the second intermediate in the aqueous oxidation of the Si-P bond of SiH2(OH)-PH2 (a cluster model of phosphorus-doped silicon) by H2O2, 3 further explicit waters, etchant at 1 mol/L, multistep oxidation; at this point: adduct by ωB97M-V/SMD//B3LYP-D4 => Wiberg bond index of the Si–P bond to the leaving group 0.93, IAO net charge q(Si) of the central atom 0.98 e, intrinsic atomic orbital (IAO) charge of the departing phosphorus -0.19 e
bare TiN(100), reaction [C5H4N]* + Ru(EtCp)(dmpd) → dmpd* + [C5H4N]Ru(EtCp)* (Ru(EtCp)(dmpd) = (2,4-dimethylpentadienyl)(ethylcyclopentadienyl)ruthenium) at a full inhibitor layer of pyridine (bound by pyridine → C5H4N* + ½ H2; 4.5 per nm²), less one molecule per cell,, 1.78 nm² cell, gas at 10 Pa by transition-state theory on rev-vdW-DF2//r2SCAN+rVV10 (remark: not checked against measurements; a structure isn't fully relaxed; from a constrained structure, not a true saddle; its electronic state is in doubt; with estimated vibrations) => base-10 logarithm of the unimolecular rate constant from the adsorbed state in s⁻¹ at 250 °C -52.6
c-indium oxide, point defect Si_In, charge +1, S6 symmetry, local vibrational mode: the 2nd highest of 3 found about its light atoms, in a phonon gap by DFT (r2SCAN) (remark: its lab check passed, but had no case like this; further local modes may be missing; may lie within the host's longitudinal optical band) => harmonic frequency 271 cm-1, harmonic LVM frequency ω with ³⁰Si instead of ²⁸Si as the defect Si atom 270 cm-1
the gas-phase reaction CrO2(OtBu)2 → CrO2(OtBu) + OtBu by r2SCAN-D4//PBE0-D3(BJ) (remark: not checked against measurements) => enthalpy of bond dissociation at 298 K 336.0 kJ/mol
gaseous Mn(allyl)2 by r2SCAN-D4//PBE0-D3(BJ) (remark: a ground state's spin is unsure) => energy of the sextet relative to the quartet 27.6 kJ/mol
wurtzite aluminum nitride (P6_3mc, #186), point defect Pb_Al, -1 charge state, 1 × 10²⁰ defects per cm³, excluding scattering by free carriers, isotropic average by r2SCAN + T-matrix and Boltzmann transport (remark: this method missed its lab check on dopants that give free carriers; the defect's scattering is probably a little low) => suppression of the phonon thermal conductivity at 300 K 73 %, 1/κ_defective − 1/κ_pristine at 300 K 8.0 m K/kW
monoclinic (P21/c) ZrO2 with Ge on 12.5% of the cation sites, with the dopants clustered on neighbouring sites, stress-free, Zr28Ge4O64 cell by DFT (LDA) (remark: not checked against measurements) => mean optical dielectric constant 5.23
O at an interstitial site in amorphous In-Ga oxide (In:Ga = 1:2 at. ratio), at a site where it rests at charge 0 as a peroxide ion, with O bonded to Ga at 2.01 Å, Ga at 2.10 Å, In at 2.45 Å, and O bonded to Ga at 1.94 Å, In at 2.33 Å, Fermi level at the conduction band minimum, against ½O2 by hybrid DFT (HSE06) (remark: a learned potential made the glass; not checked against measurements, and a related check on crystals missed; a single hole may be bound too weakly; one site in one model) => energy required to form the defect in charge state -1 0.26 eV
W(CO) adsorbed on Si-terminated tetragonal WSi2(112) by rev-vdW-DF2 => q_Bader(ads) -0.08 e, work function shift on adsorption at 1 adsorbate per 1.24 nm² 0.14 eV, highest-frequency harmonic mode of the adsorbate 1921 cm-1
Ru(CO)2* dissociation to Ru(CO)* + CO* on RuAl(100)-Al by RPBE//rev-vdW-DF2 => activation barrier relative to the adsorbed reactant 2.21 eV
aqueous cleavage of the Si-H bond of Si(OSiH3)3-H (a cluster model of silicon's native oxide) by HF with H3O⁺, 1 M pre-complexed etchant, +3 explicit H2O, associative route by LC-ωPBE-D3(BJ)/SMD//B3LYP-D4 (remark: this method missed its lab check) => free energy of activation ΔG_act (25 °C, max. rise from reactants or any prior minimum) 102.6 kJ/mol, lg(k/s⁻¹) per bond from Eyring theory at 25 °C and c(preassociated etchant) = 1 mol/L -5.2
anatase TiO2:Hf (1 Hf_Ti per 8 f.u.), (101) film at +2% biaxial strain, space group P1, the ideal anatase cell's axes, single domain at 0 K and fixed strain by DFT (PBEsol) (remark: the same calculation in r2SCAN+rVV10 missed its lab check; the cell is polar, so this may be a frozen ferroelectric's response) => minimum eigenvalue of the total (electronic + ionic) dielectric tensor 29.0, intermediate principal component of the diagonalized static dielectric tensor 63.6, largest principal static dielectric constant 107
fluorinated wurtzite ZnO(10-10), with 11.9 F per nm², ligand transfer F* + HBr → Br* + HF, which hands Br to a top Zn atom (originally bonded to 4 F and 1 O), 1.34 nm² cell by r2SCAN+rVV10 (remark: the surface is metastable, as it has a lower form) => ΔZPE of adsorption before reaction 0.05 eV, zero-point energy correction to the reaction energy, from separated reactants to separated products 0.05 eV
bare Ru(0001), reaction HfCp2Cl2 → C10H9Cl2Hf* + H* (by C-H scission; HfCp2Cl2 = dichlorobis(cyclopentadienyl)hafnium) at a full inhibitor layer of (dimethylamino)trimethylsilane (bound by SiMe3(NMe2) → SiC5H14N* + ½ H2; 1.9 per nm²), 1.57 nm² cell by r2SCAN+rVV10 (remark: an unconfirmed saddle; the inhibitors move aside, over an unknown barrier) => reacting C–H bond distance at the saddle point 1.53 Å, reacting H–Ru bond distance at the saddle point 1.66 Å, reacting C–Ru bond distance at the saddle point 2.06 Å
dissociation of Al(CH3CH(CH3)O)(C2H5)2* into Al(C2H5)2* and CH3CH(CH3)O* on Al-terminated γ-TiAl(110) by optB88-vdW//rev-vdW-DF2 (remark: the same calculation in rev-vdW-DF2 missed its lab check; a reactant or product has no intact minimum) => activation barrier relative to the adsorbed reactant 0.80 eV, transition-state energy relative to the gas-phase reactant -1.30 eV
Be-doped tetragonal (P42/nmc) ZrO2 with Be on 9.38% of cation sites and compensating vacancies on 4.69% of O sites, zero stress, one Zr29Be3O61 special quasirandom structure (SQS) by r2SCAN+rVV10 (remark: not checked against measurements; the tetragonal cell is distorted, and is tetragonal only on average) => shortest pseudocubic lattice parameter 5.084 Å, median of the three pseudocubic lattice parameters 5.111 Å, maximum pseudocubic lattice parameter 5.132 Å
shandite-type Pd3Pb2Se2, relaxed using the r2SCAN functional by HSE06 + Boltzmann transport with a constant mean free path (remark: not checked against measurements) => three-axis-averaged transverse orbital Δρ/ρ(0) at Bℓ = 100 T nm (ℓ the mean free path) 3.0 %, three-axis-averaged transverse orbital Δρ/ρ(0) at Bℓ = 1000 T nm (ℓ the mean free path) 100 %, ordinary (orbital) longitudinal magnetoresistance averaged over three axes at a field–mean-free-path product of 100 T nm 1.1 %, ordinary (orbital) longitudinal magnetoresistance averaged over three axes at a field–mean-free-path product of 1000 T nm 18 %
the gas-phase dissociation CFI2⁺ → CFI + I⁺ by ωB97M-V//ωB97X-D3(BJ) (remark: not checked against measurements) => D(0 K) 4.00 eV
gas-phase reaction Sn(NiPr2)4 → Sn(NHiPr)(NiPr2)3 + propene by transition-state theory on ωB97M(2)//PBE0-D3(BJ) (remark: not checked against measurements) => lg(k∞/s⁻¹) at T = 200 °C -15.9, lg(k∞/s⁻¹) at T = 300 °C -10.8, lg(k∞/s⁻¹) at T = 400 °C -7.2
4H-silicon carbide, H_i-O_C complex, 4H polytype, charge +1, on the C site with 4 Si at 1.88 to 1.90 Å, atom: C with 4 Si at 1.88 to 1.93 Å, 3.1 Å from the defect by r2SCAN ΔSCF (remark: such values missed their lab check) => carbon 1s core-electron binding energy minus its value at the same site in the defect-free lattice 0.69 eV, C 1s binding energy minus its site-averaged value in the defect-free lattice 0.66 eV, initial-state C 1s binding-energy shift with respect to the corresponding site in the pristine crystal 0.76 eV, final-state contribution to the C 1s core-level shift relative to the same site in the perfect crystal -0.07 eV
gallium antimonide-I, point defect As_Ga, μi = μi(pure element) for every species by hybrid DFT (HSE06) (remark: an unsure finite-size correction; not checked against measurements) => energy of defect formation with the Fermi level at the gap centre 1.94 eV, defect charge state q (EF at midgap) 1 e, formation energy E_f of the defect with charge +2 for a Fermi level at the top of the valence band 1.41 eV, formation energy E_f of the defect with charge +1 for a Fermi level at the top of the valence band 1.50 eV, formation energy E_f of the defect with charge 0 for a Fermi level at the top of the valence band 1.94 eV
B2 ScCd (Pm-3m, #221), relaxed using the r2SCAN functional by HSE06 + Boltzmann transport with a constant mean free path (remark: not checked against measurements) => three-axis-averaged transverse orbital Δρ/ρ(0) at Bℓ = 100 T nm (ℓ the mean free path) 0.83 %, three-axis-averaged transverse orbital Δρ/ρ(0) at Bℓ = 1000 T nm (ℓ the mean free path) 20 %, ordinary (orbital) longitudinal magnetoresistance averaged over three axes at a field–mean-free-path product of 100 T nm 0.14 %, ordinary (orbital) longitudinal magnetoresistance averaged over three axes at a field–mean-free-path product of 1000 T nm 2.2 %
the gas-phase dissociation Ta(NtBu)Br → Ta(NtBu) + Br by PBE0-D3(BJ)//ωB97X-D3(BJ) (remark: not checked against measurements; includes a large, rough spin-orbit shift; a ground state's spin is unsure) => bond dissociation energy D_0 3.99 eV
H-free amorphous silicon oxycarbide with 9 at.% C (Si42C10O64 model), one Xe atom, single-cell bottleneck in a ring containing 6 silicon, 1 carbon and 5 oxygen atoms, center-to-nearest-atom distance 1.78 Å in the pristine glass, closest approach 2.57 Å between Xe and O by transition-state theory on r2SCAN+rVV10 (remark: not checked against measurements; the glass is a bond-switching model; uncertain by an order of magnitude or more; a real film may be far more permeable) => cell-specific log10 permeability (mol/(m s Pa), dilute gas, T = 200 °C) -76.8, cell-specific log10 permeability (mol/(m s Pa), dilute gas, T = 400 °C) -58.4, cell-specific log10 permeability (mol/(m s Pa), dilute gas, T = 900 °C) -39.8